## Ag2Ga2GeO6 [C2/m]
r²SCAN shifted to the HSE06 gap results
n_∞: 1.98
optical dielectric constant: 3.90
refractive index n (λ = 589 nm): 2.02
birefringence Δn at long wavelengths: 0.026
optical anisotropy Δn (589 nm): 0.027
direct absorption onset at α = 1 μm⁻¹: 4.26 eV

## tetragonal Rb2KCdBr5 [I4/mcm]
r²SCAN+rVV10 shifted to the HSE06 gap results
n_∞: 1.73
optical dielectric constant: 2.99
refractive index n (λ = 589 nm): 1.76
birefringence Δn at long wavelengths: 0.013
optical anisotropy Δn (589 nm): 0.015
Abbe coefficient: 31

## C12H18N2O3S [P-1]
r²SCAN+rVV10 shifted to the HSE06 gap results
n_∞: 1.69
optical dielectric constant: 2.84
refractive index n (λ = 589 nm): 1.72
birefringence Δn at long wavelengths: 0.221
optical anisotropy Δn (589 nm): 0.249
Abbe coefficient: 31

## Sr2GeS8O28 [P21/c]
r²SCAN shifted to the HSE06 gap results
n_∞: 1.57
optical dielectric constant: 2.48
refractive index n (λ = 589 nm): 1.59
birefringence Δn at long wavelengths: 0.003
optical anisotropy Δn (589 nm): 0.004
Abbe coefficient: 73

## triclinic C12H10O4S2 [P-1]
r²SCAN+rVV10 shifted to the HSE06 gap results
n_∞: 1.96
optical dielectric constant: 3.85
refractive index n (λ = 589 nm): 2.15
birefringence Δn at long wavelengths: 0.743
optical anisotropy Δn (589 nm): 1.103
direct absorption onset at α = 1 μm⁻¹: 2.82 eV

## monoclinic Pb4(CO3)Cl6·H2O [P2_1/m]
r²SCAN+rVV10 shifted to the HSE06 gap results
n_∞: 2.10
optical dielectric constant: 4.43
refractive index n (λ = 589 nm): 2.17
birefringence Δn at long wavelengths: 0.067
optical anisotropy Δn (589 nm): 0.073
Abbe coefficient: 24

## monoclinic SrB2Se4 [Cc]
r²SCAN shifted to the HSE06 gap results
n_∞: 2.34
optical dielectric constant: 5.47
refractive index n (λ = 589 nm): 2.46
birefringence Δn at long wavelengths: 0.122
optical anisotropy Δn (589 nm): 0.139
Abbe coefficient: 14

## monoclinic Cr4O(PO4)2 [P2_1/c]
r²SCAN+U shifted to the HSE06 gap results
n_∞: 1.82
optical dielectric constant: 3.30
refractive index n (λ = 589 nm): 1.85
birefringence Δn at long wavelengths: 0.029
optical anisotropy Δn (589 nm): 0.034
Abbe coefficient: 30

## MgCdS2 [I41/amd]
r²SCAN shifted to the HSE06 gap results
n_∞: 2.46
optical dielectric constant: 6.06
refractive index n (λ = 589 nm): 2.59
birefringence Δn at long wavelengths: 0.059
optical anisotropy Δn (589 nm): 0.078
direct absorption onset at α = 1 μm⁻¹: 3.44 eV

## monoclinic TlIrCl6 [C2]
r²SCAN+rVV10 shifted to the HSE06 gap results
n_∞: 2.25
optical dielectric constant: 5.06
refractive index n (λ = 589 nm): 2.65
birefringence Δn at long wavelengths: 0.322
optical anisotropy Δn (589 nm): 0.811
direct absorption onset at α = 1 μm⁻¹: 2.29 eV

## triclinic C26H18Br2Cl2CuN4O6S2 [P-1]
r²SCAN+rVV10 shifted to the HSE06 gap results
n_∞: 1.84
optical dielectric constant: 3.38
refractive index n (λ = 589 nm): 1.90
birefringence Δn at long wavelengths: 0.438
optical anisotropy Δn (589 nm): 0.498
Abbe coefficient: 18

## trigonal Bi4As2Se3 [P-3m1]
r²SCAN+rVV10 shifted to the HSE06 gap results
n_∞: 5.79
optical dielectric constant: 33.5
refractive index n (λ = 589 nm): 6.44
birefringence Δn at long wavelengths: 0.462
optical anisotropy Δn (589 nm): 1.886
direct absorption onset at α = 1 μm⁻¹: 0.93 eV

## tetragonal Na2InBS4 [I-4]
r²SCAN shifted to the HSE06 gap results
n_∞: 2.17
optical dielectric constant: 4.70
refractive index n (λ = 589 nm): 2.26
birefringence Δn at long wavelengths: 0.046
optical anisotropy Δn (589 nm): 0.042
Abbe coefficient: 16

## triclinic C14H18N2O5 [P-1]
r²SCAN+rVV10 shifted to the HSE06 gap results
n_∞: 1.73
optical dielectric constant: 3.00
refractive index n (λ = 589 nm): 1.77
birefringence Δn at long wavelengths: 0.197
optical anisotropy Δn (589 nm): 0.230
Abbe coefficient: 22

## InSnS2 [P-1]
r²SCAN+rVV10 shifted to the HSE06 gap results
n_∞: 3.41
optical dielectric constant: 11.7
refractive index n (λ = 589 nm): 3.66
birefringence Δn at long wavelengths: 0.632
optical anisotropy Δn (589 nm): 0.672
direct absorption onset at α = 1 μm⁻¹: 1.08 eV

## monoclinic Al2O3 [C2/c]
r²SCAN shifted to the HSE06 gap results
n_∞: 1.68
optical dielectric constant: 2.82
refractive index n (λ = 589 nm): 1.69
birefringence Δn at long wavelengths: 0.011
optical anisotropy Δn (589 nm): 0.011
Abbe coefficient: 83
expt.: Al2O3 (phase not stated): refractive index = 1.7 (mean value over 0.22-4.5 um), electronic permittivity = 3.1; Al2O3 (sapphire, R-3c): size of the birefringence = 0.008 (single crystal, at 1053 nm)